HSE06 hybrid DFT predicts that the (100) PtTi₅Zn₂ surface (I4/mmm, #139) (9.5 Å slab) has a calculated Eg of 0.00 eV.
DFT (PBEsol) gives the (001) Na₄O₅U surface (I4/m, #87) (9.2 Å slab) a calculated Eg of 1.94 eV.
HISS gives an isolated sheet of Cl₆MgMn₂ (C2/m, #12) (thickness of 2 layers) (remark: not the ground state) a calculated Eg of 5.76 eV.
HSE06+D3 gives Pd3NiS8 (R-3m) a calculated Eg of 0.71 eV.
HISS gives RbAg3Te2 (C2/m) a calculated Eg of 2.71 eV.
HSE06 hybrid DFT gives CdZnS2 (Cm) a calculated Eg of 2.51 eV.
vdW-DF-cx predicts that the (010) Ba₃LaO₄ surface (C2/m, #12) (7.5 Å slab) has a calculated Eg of 0.00 eV.
WC gives HfRu₃Zr₂ (P-3m1, #164) a calculated Eg of 0.00 eV.